Computed values

1. defect chalcopyrite cadmium indium telluride: DFT (r2SCAN) formation energy per atom -0.5 eV atom⁻¹
2. laihunite (Fe₃Si₂O₈): Boltzmann equation in r²SCAN (remark: without scattering by spins) highest-to-lowest directional ratio of lattice thermal conductivity κ_l at room temperature obtained by solving the BTE with r2SCAN force constants 1.56, lattice thermal conductivity along the least conductive direction at room temperature (BTE, r2SCAN) 4.22 W/(m K), orientationally averaged κ_lat at room temperature from r2SCAN 5.64 W/(m K)
3. inverse trirutile V₂WO₆: r²SCAN+U density ρ 6.61 g/cc, energy above the lowest-energy combination of other phases -35 meV atom⁻¹; vs experimental value: density = 6.64 g/cm³ (trirutile, powder, X-ray density)
4. fcc palladium (2 1 1) surface: DFT-PBEsol work function Φ 5.1 eV; vs experimental value: Pd (Fm-3m): work function = 4.99 eV (Richardson value, thermionic emission)
5. NaV3O8 (space group P21/m): hybrid DFT (HSE06) calculated smallest direct gap 3.37 eV
6. zinc-blende gallium(III) phosphide (space group F4̄3m): DFT (r2SCAN) density ρ 4.12 g/cc, energy above the lowest-energy combination of other phases -455 meV atom⁻¹, crystal binding energy relative to isolated atoms 3.64 eV atom⁻¹; vs experimental value: density = 4138 kg/m³, or 4.138 g/cm³ (zincblende, 298 K), cohesive energy = 3.56 eV per atom (bulk 3D crystal)
7. orthorhombic Li₂ZnSnS₄ (space group Pmn2₁): DFT (r2SCAN) ion-clamped dielectric constant 4.63, minimum optical phonon frequency at q = 0 57 cm-1, highest phonon frequency at Γ with the non-analytical term correction 425 cm-1, average frequency of the IR-active modes 207 cm-1
8. hexagonal Y₂Pd₇Al₁₂ (space group P6̄): DFT (r2SCAN) density ρ 5.93 g/cc, energy above the lowest-energy combination of other phases 31 meV atom⁻¹, crystal binding energy relative to isolated atoms 4.62 eV atom⁻¹, DOS at E_F 0.20 per eV per atom
9. SrLu2O4 (space group Pnma): DFT (r2SCAN) ε_s 17
10. ilmenite-type calcium tin oxide, temperature: 300, mass of: Sn, mass: 72.6: Boltzmann equation in the hybrid HSE06, with Sn's mass set to 72.6 orientationally averaged κ_ph at room temperature from the BTE with HSE06 force constants and an artificial mass for one element 12.30 W/(m K), largest principal value of the HSE06 BTE lattice thermal conductivity tensor at room temperature after mass substitution on one element 13.65 W/(m K), lattice thermal conductivity along the least conductive direction at room temperature (BTE, HSE06, atomic mass of one element changed) 9.59 W/(m K), lattice thermal conductivity anisotropy ratio κ_max/κ_min at room temperature (BTE, HSE06, one element's mass changed) 1.42, directionally averaged lattice thermal conductivity of the isotopically pure crystal at room temperature from the Boltzmann transport equation using HSE06, with an altered atomic mass for one element 12.43 W/(m K), mean relative phonon linewidth at room temperature (BTE, HSE06, one element's mass changed) 1.40 %
11. rhombohedral Ta₅W₂ (space group R3̄m): Eliashberg theory (on r²SCAN's linear response, with PBEsol's spin-orbit correction) r2SCAN electronic specific heat coefficient γ, including any spin-orbit correction 24.30 mJ/(mol K²), anisotropic Eliashberg Tc with the r2SCAN functional (incl. SOC correction, if any) 2.3 K, electron-phonon coupling strength from r²SCAN with any correction for spin-orbit interaction 0.57, isotropic Eliashberg T_c (r2SCAN, SOC-corrected where applicable) 2.1 K, r2SCAN Fermi-surface spread of the superconducting gap Δ_k, including any spin-orbit correction 43 %, defect-free London length λ_L calculated with r2SCAN, including the spin-orbit correction if any 40 nm
12. tetragonal Ag₂AlBS₄ (space group I4̄): DFT (r2SCAN) density ρ 4.25 g/cc, energy above the lowest-energy combination of other phases 28 meV atom⁻¹, crystal binding energy relative to isolated atoms 4.03 eV atom⁻¹